First-principles data

[hybrid DFT (HSE06)] Cu2ZnGeTe3S (Cm): theoretical band gap = 0.48 eV
[r²SCAN+rVV10] Pm₂AgHg (Fm3̄m, cubic): shear modulus = 23 GPa, Young's modulus = 61 GPa
[DFT (r2SCAN)] Ag2GeO3 (P212121), (120) surface: ionization potential = 5.90 eV
[HSE06, intrinsic part, bands filled at 300 K] YAlGe (Cmcm, orthorhombic): spin Hall conductivity in HSE06 = -129 ħ/e S/cm, spin Hall conductivity in HSE06 with the spin along its own flow = 91 ħ/e S/cm
[r²SCAN, for the best-conducting or the mean polarisation] Tb₂Cr₂C₃ (C2/m, monoclinic) (remark: above a zero of ε1 at 0.84 eV that is too damped to count): energy of the lowest plasmon for the best-conducting or the mean polarisation = 13.02 eV
[DFT (r2SCAN)] LiLuF4 (I41/a), (112) surface: ionization potential = 8.68 eV
[HSE06 with independent particles, at long wavelengths] cubic antiperovskite Sr₃SbN: long-wave birefringence by independent particles on HSE06's bands = 0.000, long-wave refractive index by independent particles on HSE06's bands = 2.74
[hybrid DFT (HSE06)] Ba₅Nb₂O₉(O₂) (C2/c, monoclinic): volume = 16.2 Å³ per atom
[DFT (r2SCAN)] TbNiGa₄ (Cmcm, orthorhombic): formation energy = -0.58 eV per atom
[a learned potential, harmonic, on a structure that the potential relaxed and DFT didn't] TiCu5 (P-62m), element: Ti: lowest optical phonon at Γ (negative if imaginary) by a learned potential = 103 cm⁻¹, highest phonon at Γ without the LO shift by a learned potential = 275 cm⁻¹, lowest phonon among the waves that double the cell (negative if imaginary) by a learned potential = 71 cm⁻¹, most imaginary phonon (negative, or 0 if there is none) by a learned potential = 0 cm⁻¹, top of the phonon spectrum by a learned potential = 284 cm⁻¹, mean phonon frequency by a learned potential = 172 cm⁻¹
[AMSET without the carriers' screening of phonons (r²SCAN's bands fitted to HSE06's, with spin-orbit coupling)] ordered Cd₀.₇₅Zn₀.₂₅Se (P4̄3m, cubic): share of polar phonons in the pure crystal's scattering of holes at 900 K = 93 %, ratio of the best axis's peak power factor with holes at 900 K by AMSET to the worst axis's at that doping = 1.0, peak power factor with holes at 900 K by AMSET along the best axis = 14.2 μW/(cm K²), conductivity with 10¹⁹ holes per cm³ at 900 K by AMSET = 10 S/cm, mobility with 10¹⁹ holes per cm³ at 900 K by AMSET = 6 cm²/(V s)
[Ziman's formula (on r²SCAN's electron-phonon coupling, with PBEsol's spin-orbit correction)] Ni₃InSn₂ (P6/mmm, hexagonal): rise of the phonon-limited resistivity with temperature at 300 K in r2SCAN, with any correction for spin-orbit coupling = 0.361 % per K
[G0W0 from r²SCAN, with spin-orbit coupling where it matters, averaged at 300 K, over all directions] Sc₂Ti₂O₇ (Fd3̄m, cubic): mean electron mass by G0W0 = 1.341 mₑ
[DFT (PBEsol)] Ba₂ZnS₃ (Pnma, orthorhombic), temperature: 300: lattice thermal conductivity along c at 300 K by the Boltzmann equation in PBEsol = 1.62 W/(m K)
[DFT (r2SCAN)] Sr₃ZnIn (Cmcm, orthorhombic): net magnetic moment = 0.00 μB per atom
[HSE06 with spin-orbit coupling] SrCl2·6H2O (P321): spin splitting at the conduction edge in HSE06 = 0.000 meV, band gap with spin-orbit coupling in HSE06 = 6.51 eV, spin splitting at the valence edge in HSE06 = 0.000 meV, linear coefficient of the valence edge's spin splitting in HSE06 = 0.01 eV Å, linear coefficient of the conduction edge's spin splitting in HSE06 = 0.00 eV Å, excess of the least direct gap over the band gap with spin-orbit coupling in HSE06 = 0.00 eV